Compound; Case; Theory; Remark; ΔG_RC relative to isolated reactants (T = 25 °C) [kJ/mol]; ΔG of TS1 for Si-O bond formation at 25 °C with respect to the separate reactants [kJ/mol]; ΔG for forming the first intermediate, an adduct, from the separate reactants at 25 °C [kJ/mol]; G_rel of the 2nd TS (H transfer, 25 °C, reference: reactants at infinite separation) [kJ/mol]; ΔG(separated reactants → adduct Int2) at 25 °C [kJ/mol]; Relative Gibbs energy of the post-reaction complex (25 °C, separated reactants as zero) [kJ/mol]
the aqueous cleavage of the Si-N bond of SiF3-N(CH3)SiH3 (a cluster model of SiCN) by water; 3 further explicit waters, in pure water, associative path; PBE0-D3(BJ)/SMD//B3LYP-D4; this method missed its lab check; 25.8; 42.5; 14.0; 45.2; -20.9; -59.7